Computed values

PBE0-D4//rev-vdW-DF2 gives gaseous CdCl2 in the saturated vapor over solid CdCl2 (layered structure, space group R-3m, 1 formula unit per primitive cell) (remark: the same calculation in rev-vdW-DF2 missed its lab check on differences between like compounds; melting and decomposition are ignored) a vapour-phase mole fraction at the temperature where the vapour pressure reaches 1 Torr of 1.